Simulation summary

methyl-terminated amorphous SiO2 with residual OH (2.8 Si-CH3 and 1.4 OH per nm²), a model of SiOCH, reaction OH* + Si(nBu)(OH)3 → C4H11O3Si* + H2O (Si(nBu)(OH)3 = butyltrihydroxysilane), supercell area 1.45 nm², p_gas = 10 Pa
functional: transition-state theory on rev-vdW-DF2//r2SCAN+rVV10
remark: this method missed its lab check on sticking probabilities; one patch of a glass that a learned potential made; the slab may have a lower form; with estimated vibrations
log10 of the rate constant of the reaction from the adsorbed state in s⁻¹ (250 °C): -0.7